According to r2SCAN, RhFe5 (#65) has a formation energy per atom of -0.1 eV per atom.
At the r2SCAN level, PdHf2H2 (#139) shows a colour parameter L* of 69, a CIELAB red-green coordinate a* of 4, a CIE b* of 11 and a chroma C* of 12.
At the r2SCAN level, Co12HfB6 (#166) shows a Hf local moment of -0.17 μB and a B local moment of -0.06 μB.
According to r2SCAN, CuCoGe (#129) has an interband ε2 at 0.5 eV of 18, an interband ε2 at 0.75 eV of 27, an interband ε2 at 1 eV of 72, an interband ε2 at 1.25 eV of 45, an interband ε2 at 1.5 eV of 30 and an interband ε2 at 2 eV of 22.